Simulation summary

PBEsol gives polar o-ZrO$_{2}$ with 3.12% of the cations replaced by Mg and 1.56% of the O sites left vacant as compensation (film orientation (001), biaxial strain -3%, one Zr$_{31}$MgO$_{63}$ SQS, switching path: uniform, polar ↔ spacer layer swap) (remark: the same calculation in r2SCAN+rVV10 missed its lab check; real films switch at far lower fields) an intrinsic E$_{c}$ from the steepest slope of the path (forward) of 10.8 MV/cm and an ideal coercive field from the steepest point of the switching energy profile, backward of 8.0 MV/cm.
r2SCAN+rVV10 predicts that wurtzite Ga0.75Sc0.25N with O on 6.25% of the anion sites and compensating vacancies on 2.08% of the cation sites (stress-free, one quasi-random Ga35Sc12N45O3 cell, uniform polarization reversal through the layered hexagonal structure) (remark: this method missed its lab check; real films switch at far lower fields) has an intrinsic E$_{c}$ from the steepest slope of the path (forward) of 24.0 MV/cm and an ideal coercive field from the steepest point of the switching energy profile, backward of 23.4 MV/cm.
r2SCAN+rVV10 gives Ca-doped polar orthorhombic (Pca2_1) Hf$_{0.5}$Zr$_{0.5}$O$_{2}$ with Ca on 3.12% of cation sites, compensating vacancies on 1.56% and uncompensated vacancies on 1.56% of the O sites (zero stress, single Zr$_{16}$Hf$_{15}$CaO$_{62}$ SQS cell, homogeneous polarization switching with polar and spacer layers interchanged) (remark: this method missed its lab check; real films switch at far lower fields) an intrinsic E$_{c}$ from the steepest slope of the path (forward) of 9.4 MV/cm and an ideal coercive field from the steepest point of the switching energy profile, backward of 8.4 MV/cm.
LDA gives Y-doped polar orthorhombic (Pca2_1) Hf$_{0.5}$Zr$_{0.5}$O$_{2}$ with Y on 6.25% of cation sites, compensating vacancies on 1.56% and uncompensated vacancies on 1.56% of the O sites (stress-free, single Hf$_{15}$Zr$_{15}$Y$_{2}$O$_{62}$ special quasirandom structure, collective polarization reversal through the Pbcm intermediate with oxygen crossing the cation planes) (remark: the same calculation in r2SCAN+rVV10 missed its lab check; real films switch at far lower fields) an intrinsic E$_{c}$ from the steepest slope of the path (forward) of 17.3 MV/cm and an ideal coercive field from the steepest point of the switching energy profile, backward of 16.6 MV/cm.
r2SCAN predicts that Pca2₁ Hf$_{0.5}$Zr$_{0.5}$O$_{2}$ with 3.12% Ce on the cation sites (0 GPa, one Zr$_{16}$Hf$_{15}$CeO$_{64}$ quasirandom supercell, spatially uniform +P to −P switching, tetragonal pathway) (remark: the same calculation in r2SCAN+rVV10 missed its lab check; real films switch at far lower fields) has an intrinsic E$_{c}$ from the steepest slope of the path (forward) of 12.9 MV/cm and an ideal coercive field from the steepest point of the switching energy profile, backward of 13.1 MV/cm.
r2SCAN predicts that polar orthorhombic Hf$_{0.5}$Zr$_{0.5}$O$_{2}$ (space group Pca2_1) with 12.5% of the cations replaced by Al and 12.5% by Nb (zero stress, single Hf$_{12}$Zr$_{12}$Al$_{4}$Nb$_{4}$O$_{64}$ SQS cell, homogeneous polarization switching with polar and spacer layers interchanged) (remark: the same calculation in r2SCAN+rVV10 missed its lab check; real films switch at far lower fields) has an intrinsic E$_{c}$ from the steepest slope of the path (forward) of 8.1 MV/cm and an ideal coercive field from the steepest point of the switching energy profile, backward of 5.2 MV/cm.
r2SCAN+rVV10 predicts that polar o-HfO$_{2}$ with 3.12% of the cations replaced by Ca and 1.56% of the O sites left vacant as compensation (biaxially strained (-2%) (001) film, single Hf$_{31}$CaO$_{63}$ SQS, coherent polarization reversal, O-crossing path through Pbcm (cation planes traversed)) (remark: this method missed its lab check; real films switch at far lower fields) has an intrinsic E$_{c}$ from the steepest slope of the path (forward) of 21.8 MV/cm and an ideal coercive field from the steepest point of the switching energy profile, backward of 21.1 MV/cm.
LDA gives wurtzite-structure GaN with 33.3% of its cation sites occupied by Sc ((0001) film with ε$_{xx}$ = ε$_{yy}$ = +1% in the film plane, one Ga$_{32}$Sc$_{16}$N$_{48}$ SQS supercell, all dipoles reversed together via the layered hexagonal structure) (remark: the same calculation in r2SCAN+rVV10 missed its lab check; real films switch at far lower fields) an intrinsic E$_{c}$ from the steepest slope of the path (forward) of 21.3 MV/cm and an ideal coercive field from the steepest point of the switching energy profile, backward of 21.3 MV/cm.
r2SCAN gives Nb/N co-substituted polar orthorhombic Hf$_{0.5}$Zr$_{0.5}$O$_{2}$, Nb at 12.5% of the cation sublattice and N at 6.25% of the anion sublattice (zero stress, single Hf$_{14}$Zr$_{14}$Nb$_{4}$O$_{60}$N$_{4}$ SQS cell, homogeneous polarization switching with polar and spacer layers interchanged) (remark: the same calculation in r2SCAN+rVV10 missed its lab check; another path to the same state is lower; real films switch at far lower fields) an intrinsic E$_{c}$ from the steepest slope of the path (forward) of 13.0 MV/cm and an ideal coercive field from the steepest point of the switching energy profile, backward of 8.4 MV/cm.
r2SCAN+rVV10 gives polar orthorhombic (Pca21) ZrO2 ((111) film at +1% biaxial strain, uniform polarization reversal with the polar and spacer layers swapping roles) (remark: this method missed its lab check; real films switch at far lower fields) an intrinsic E$_{c}$ from the steepest slope of the path (forward) of 10.3 MV/cm and an ideal coercive field from the steepest point of the switching energy profile, backward of 10.3 MV/cm.
LDA gives Pca2₁ Hf$_{0.5}$Zr$_{0.5}$O$_{2}$ with 18.8% Ge on the cation sites (stress-free, single Hf$_{13}$Zr$_{13}$Ge$_{6}$O$_{64}$ special quasirandom structure, collective polarization reversal through the Pbcm intermediate with oxygen crossing the cation planes) (remark: the same calculation in r2SCAN+rVV10 missed its lab check; the polar phase is strongly distorted; real films switch at far lower fields) an intrinsic E$_{c}$ from the steepest slope of the path (forward) of 20.8 MV/cm and an ideal coercive field from the steepest point of the switching energy profile, backward of 18.1 MV/cm.
r2SCAN+rVV10 gives polar orthorhombic (Pca21) HfO2 ((001) film at +3% biaxial strain, uniform polarization reversal with oxygen crossing the cation planes, through Pbcm) (remark: this method missed its lab check; real films switch at far lower fields) an intrinsic E$_{c}$ from the steepest slope of the path (forward) of 16.4 MV/cm and an ideal coercive field from the steepest point of the switching energy profile, backward of 16.4 MV/cm.
r2SCAN+rVV10 predicts that Al–Si co-doped polar o-phase HfO$_{2}$ (Pca2_1) with Al on 6.25% and Si on 3.12% of cation sites, compensated by vacancies on 1.56% of O sites (stress-free, single Hf$_{29}$Al$_{2}$SiO$_{63}$ special quasirandom structure, collective polarization reversal through the Pbcm intermediate with oxygen crossing the cation planes) (remark: this method missed its lab check; real films switch at far lower fields) has an intrinsic E$_{c}$ from the steepest slope of the path (forward) of 22.5 MV/cm and an ideal coercive field from the steepest point of the switching energy profile, backward of 16.2 MV/cm.
LDA gives polar orthorhombic (Pca21) ZrO2 with Al on 3.12% of the cation sites, Y on 3.12% of the cation sites and compensating vacancies on 1.56% of the O sites (stress-free, one quasi-random Zr30AlYO63 cell, uniform polarization reversal through the tetragonal structure) (remark: the same calculation in r2SCAN+rVV10 missed its lab check; real films switch at far lower fields) an intrinsic E$_{c}$ from the steepest slope of the path (forward) of 9.3 MV/cm and an ideal coercive field from the steepest point of the switching energy profile, backward of 9.1 MV/cm.
r2SCAN predicts that wz-AlN:Mg,Hf with 16.7% Mg and 16.7% Hf as percentages of all cation sites (unstressed, one Al$_{32}$Mg$_{8}$Hf$_{8}$N$_{48}$ SQS, uniform polarity inversion across the flat-layer hexagonal state) (remark: the same calculation in r2SCAN+rVV10 missed its lab check; real films switch at far lower fields) has an intrinsic E$_{c}$ from the steepest slope of the path (forward) of 15.9 MV/cm and an ideal coercive field from the steepest point of the switching energy profile, backward of 15.6 MV/cm.
PBEsol predicts that polar o-ZrO$_{2}$ with 6.25% of the cations replaced by Sm and 1.56% of the O sites left vacant as compensation (stress-free, single Zr$_{30}$Sm$_{2}$O$_{63}$ special quasirandom structure, collective polarization reversal through the Pbcm intermediate with oxygen crossing the cation planes) (remark: the same calculation in r2SCAN+rVV10 missed its lab check; real films switch at far lower fields) has an intrinsic E$_{c}$ from the steepest slope of the path (forward) of 15.2 MV/cm and an ideal coercive field from the steepest point of the switching energy profile, backward of 14.7 MV/cm.
LDA gives Pca2₁ Hf$_{0.5}$Zr$_{0.5}$O$_{2}$ with 6.25% C on the cation sites (stress-free, single Hf$_{15}$Zr$_{15}$C$_{2}$O$_{64}$ special quasirandom structure, collective polarization reversal through the Pbcm intermediate with oxygen crossing the cation planes) (remark: the same calculation in r2SCAN+rVV10 missed its lab check; real films switch at far lower fields) an intrinsic E$_{c}$ from the steepest slope of the path (forward) of 32.1 MV/cm and an ideal coercive field from the steepest point of the switching energy profile, backward of 57.4 MV/cm.
LDA predicts that wurtzite AlN with Ga on 8.33% of the cation sites (stress-free, one quasi-random Al44Ga4N48 cell, uniform polarization reversal through the layered hexagonal structure) (remark: the same calculation in r2SCAN+rVV10 missed its lab check; real films switch at far lower fields) has an intrinsic E$_{c}$ from the steepest slope of the path (forward) of 30.9 MV/cm and an ideal coercive field from the steepest point of the switching energy profile, backward of 30.9 MV/cm.
r2SCAN+rVV10 gives wurtzite AlN with Mg on 16.7% of the cation sites and Ta on 8.33% of the cation sites ((0001) film at +3% biaxial strain, one quasi-random Al36Mg8Ta4N48 cell, uniform polarization reversal through the layered hexagonal structure) (remark: this method missed its lab check; real films switch at far lower fields) an intrinsic E$_{c}$ from the steepest slope of the path (forward) of 14.9 MV/cm and an ideal coercive field from the steepest point of the switching energy profile, backward of 13.4 MV/cm.
r2SCAN predicts that Pca2₁ Hf$_{0.5}$Zr$_{0.5}$O$_{2}$ with 6.25% Ti on the cation sites (film orientation (111), biaxial strain -1%, one Hf$_{15}$Zr$_{15}$Ti$_{2}$O$_{64}$ SQS, switching path: uniform, polar ↔ spacer layer swap) (remark: the same calculation in r2SCAN+rVV10 missed its lab check; another path to the same state is lower; real films switch at far lower fields) has an intrinsic E$_{c}$ from the steepest slope of the path (forward) of 8.9 MV/cm and an ideal coercive field from the steepest point of the switching energy profile, backward of 8.6 MV/cm.
r2SCAN+rVV10 gives wurtzite GaN in which Mg replaces 12.5% of the cations and 4.17% of the N sites are left vacant for charge compensation (unstressed, one Ga$_{42}$Mg$_{6}$N$_{46}$ SQS, uniform polarity inversion across the flat-layer hexagonal state) (remark: this method missed its lab check; real films switch at far lower fields) an intrinsic E$_{c}$ from the steepest slope of the path (forward) of 35.5 MV/cm and an ideal coercive field from the steepest point of the switching energy profile, backward of 36.2 MV/cm.
LDA predicts that hexagonal wurtzite AlN containing scandium on 25% of cation sites, arranged as whole columns along [0001] (zero stress, Al$_{36}$Sc$_{12}$N$_{48}$ supercell, homogeneous polarization switching via the layered hexagonal phase) (remark: the same calculation in r2SCAN+rVV10 missed its lab check; real films switch at far lower fields) has an intrinsic E$_{c}$ from the steepest slope of the path (forward) of 15.6 MV/cm and an ideal coercive field from the steepest point of the switching energy profile, backward of 15.5 MV/cm.
LDA gives Al/F co-substituted polar orthorhombic HfO$_{2}$, Al at 3.12% of the cation sublattice and F at 1.56% of the anion sublattice (zero stress, single Hf$_{31}$AlO$_{63}$F SQS cell, homogeneous polarization switching with polar and spacer layers interchanged) (remark: the same calculation in r2SCAN+rVV10 missed its lab check; real films switch at far lower fields) an intrinsic E$_{c}$ from the steepest slope of the path (forward) of 20.3 MV/cm and an ideal coercive field from the steepest point of the switching energy profile, backward of 17.8 MV/cm.
r2SCAN+rVV10 gives Al–Sc co-doped polar o-phase ZrO$_{2}$ (Pca2_1) with Al on 3.12% and Sc on 3.12% of cation sites, compensated by vacancies on 1.56% of O sites (zero stress, single Zr$_{30}$AlScO$_{63}$ SQS cell, homogeneous polarization switching with polar and spacer layers interchanged) (remark: this method missed its lab check; real films switch at far lower fields) an intrinsic E$_{c}$ from the steepest slope of the path (forward) of 6.9 MV/cm and an ideal coercive field from the steepest point of the switching energy profile, backward of 5.3 MV/cm.